SCAN run on Ga5AlN4As2 (P3m1) finished: DOS within ~0.4 eV of EF = 0.092 states/eV per atom
DFT (r2SCAN) run on Mn6GaSn2Si3 (Cmmm), at 8 GPa finished: DOS within ~0.4 eV of EF = 0.770 states/eV per atom, electron spin polarization in an energy window around EF = -43.25 %, largest atomic spin magnetic moment = 1.896 Bohr magnetons
TM run on Pd9AlSn2 (P-3m1) finished: DOS within ~0.4 eV of EF = 0.616 states/eV per atom, ΔH_mix relative to Pd₃Sn (Pm3̄m) and Pd₃Al (Pm3̄m) = 10.52 meV per atom
DFT-PBEsol run on zirconium aluminum gallium carbide Zr₆Al₂GaC₃ (C2/m) finished: DOS within ~0.4 eV of EF = 0.415 states/eV per atom, polycrystalline shear modulus in the Voigt-Reuss-Hill approximation = 75.85 GPa, VRH-averaged elastic modulus E = 190.3 GPa, highest Gamma-point phonon wavenumber of the calculated cell = 594.1 cm-1, ΔH_mix relative to Zr₂GaC (R3̄m) and Zr₂AlC (R3̄m) = 3.661 meV per atom, ν_VRH = 0.254
DFT-PBEsol run on hafnium molybdenum tin sulfide HfMoSn₂S₈ (C2/m), +1.5% biaxial strain in the (010) plane, other dimensions held finished: DOS within ~0.4 eV of EF = 0.454 states/eV per atom, strain energy = 2.871 meV per atom, average in-plane normal stress (+ tensile, − compressive) = 1.346 GPa
hybrid DFT (HSE06) run on Ba4CuPdO6 (C2/m) finished: DOS within ~0.4 eV of EF = 0.120 states/eV per atom
mBEEF run on In₂B₄As₃Sb₃ (P3m1) finished: DOS within ~0.4 eV of EF = 0.049 states/eV per atom
optB88-vdW run on cadmium copper oxide CdCu₂O₃ (Pmmn) finished: DOS within ~0.4 eV of EF = 0.316 states/eV per atom
rev-vdW-DF2 run on Zr₈Pt₂AgAu intermetallic (I4/mmm) finished: DOS within ~0.4 eV of EF = 0.670 states/eV per atom
vdW-DF3-opt2 run on Cu₃Al intermetallic (P4/mmm) finished: DOS within ~0.4 eV of EF = 0.295 states/eV per atom
vdW-DF run on HfV2Rh9 (P-3m1), -0.8% biaxial strain in the (0001) plane finished: DOS within ~0.4 eV of EF = 0.733 states/eV per atom
r2SCAN+rVV10 run on zirconium manganese iron phosphide ZrMnFeP₂ (F222) finished: DOS within ~0.4 eV of EF = 0.544 states/eV per atom
DFT (r2SCAN) run on ZrCu4Ga (F-43m) finished: DOS within ~0.4 eV of EF = 0.558 states/eV per atom, highest Gamma-point phonon wavenumber of the calculated cell = 336.6 cm-1
SCAN run on HfSi₂GeSe₈ (Cmm2) finished: DOS within ~0.4 eV of EF = 0.361 states/eV per atom
hybrid DFT (HSE06) run on Zr4CuPd3Al4 (P2/m) finished: DOS within ~0.4 eV of EF = 0.495 states/eV per atom, electron spin polarization in an energy window around EF = 6.93 %, largest atomic spin magnetic moment = 0.742 Bohr magnetons
DFT-PBEsol run on pyrite-type OsSe₂ finished: DOS within ~0.4 eV of EF = 0.471 states/eV per atom, polycrystalline shear modulus in the Voigt-Reuss-Hill approximation = 115.2 GPa, VRH-averaged elastic modulus E = 285.4 GPa, stiffness matrix element C11 = 385.6 GPa, stiffness matrix element C12 = 79.92 GPa, stiffness matrix element C44 = 95.29 GPa
hybrid DFT (HSE06) run on Pt₄AgCu₅ intermetallic (Pmmm) finished: DOS within ~0.4 eV of EF = 0.393 states/eV per atom
DFT (LDA) run on Cr₂MoRu intermetallic (R3̄m) finished: DOS within ~0.4 eV of EF = 1.589 states/eV per atom
DFT (r2SCAN) run on LaRh2In3 (P6/mmm) finished: DOS within ~0.4 eV of EF = 0.696 states/eV per atom, highest Gamma-point phonon wavenumber of the calculated cell = 241.4 cm-1
r2SCAN+SOC run on Pt₆ZnGa intermetallic (Cmmm) finished: DOS within ~0.4 eV of EF = 0.813 states/eV per atom
r2SCAN+SOC run on La3YSc2Se3S3 (Cm), on the lattice of La3YLu2Se3S3 finished: DOS within ~0.4 eV of EF = 0.487 states/eV per atom
DFT (LDA) run on ordered Sc₂TiMg₀.₅Zn₀.₅N (I4/mmm) finished: DOS within ~0.4 eV of EF = 0.696 states/eV per atom
vdW-DF-cx run on Sn2ZnO3 (C2/m) finished: DOS within ~0.4 eV of EF = 0.176 states/eV per atom
WC run on titanium rhodium germanide TiRh₂Ge (I4/mmm) finished: DOS within ~0.4 eV of EF = 0.523 states/eV per atom
DFT (r2SCAN) run on In2AlGaSe4 (I-42m) finished: DOS within ~0.4 eV of EF = 0.115 states/eV per atom, highest Gamma-point phonon wavenumber of the calculated cell = 392.9 cm-1, ΔH_mix relative to InGaSe₂ (I4/mcm) and InAlSe₂ (I4/mcm) = 1.152 meV per atom
DFT (LDA) run on Ti₆Mn₃Tl₂In intermetallic (Cmmm) finished: DOS within ~0.4 eV of EF = 0.662 states/eV per atom
DFT-PBEsol run on ordered Zr₂Se₀.₅S₀.₅ (C2/m) finished: DOS within ~0.4 eV of EF = 0.616 states/eV per atom, polycrystalline shear modulus in the Voigt-Reuss-Hill approximation = 59.87 GPa, VRH-averaged elastic modulus E = 154.3 GPa, highest Gamma-point phonon wavenumber of the calculated cell = 298.6 cm-1, ΔH_mix relative to Zr₂S (P63/mmc) and Zr₂Se (P63/mmc) = 11.37 meV per atom, ν_VRH = 0.288
DFT (r2SCAN) run on A15 Nb₃Ir finished: DOS within ~0.4 eV of EF = 0.697 states/eV per atom, polycrystalline shear modulus in the Voigt-Reuss-Hill approximation = 110.9 GPa, VRH-averaged elastic modulus E = 287.5 GPa, stiffness matrix element C11 = 446.9 GPa, stiffness matrix element C12 = 129.1 GPa, stiffness matrix element C44 = 86.87 GPa
DFT-PBEsol run on TiOs intermetallic (R3̄m) finished: DOS within ~0.4 eV of EF = 0.215 states/eV per atom, polycrystalline shear modulus in the Voigt-Reuss-Hill approximation = 142.7 GPa, VRH-averaged elastic modulus E = 364.1 GPa, stiffness matrix element C11 = 454.3 GPa, stiffness matrix element C12 = 172.8 GPa, stiffness matrix element C13 = 184.8 GPa
WC run on Co₄CuAgAl₂ intermetallic (Cmmm) finished: DOS within ~0.4 eV of EF = 1.279 states/eV per atom, electron spin polarization in an energy window around EF = -70.65 %, largest atomic spin magnetic moment = 1.136 Bohr magnetons
optB88-vdW run on TaRu (Pmmn), on the lattice of MoRu finished: DOS within ~0.4 eV of EF = 1.066 states/eV per atom
optB88-vdW run on hafnium zirconium titanium nitride HfZrTiN₃ (P6₃mc) finished: DOS within ~0.4 eV of EF = 0.334 states/eV per atom